Computed values

crystal, system, functional, remark, result
inward hopping of O at the Ru (10-11) facet, "initial state: most stable surface site, final state: most stable subsurface site down to 2.15 Å, moving atom: the most weakly adsorbed of 10 O per cell (15.1 nm⁻²), others remain adsorbed", RPBE on rescaled rev-vdW-DF2 geometries, not checked against measurements; a lower route may have been missed; the highest saddle may be that of a move along the surface, overall energy barrier without zero-point correction 2.42 eV
thermal Cu ALD on Cu(111) using Cu(P(CH3)3)(acac) followed by Al(CH3)3, "doses: 10 Pa for 2 s then 100 Pa for 10 s, with 5 s purges, acac: acetylacetonate", a mean-field microkinetic model on optB88-vdW//rev-vdW-DF2 (worse than guessing on published processes), "this model missed its lab check; the model has no sink for the precursor's carbon, so any that stays limits growth; unlimited, CVD-like growth from an endless supply of gas", net Cu loading per cycle at T = 100 °C 40000 atoms/nm²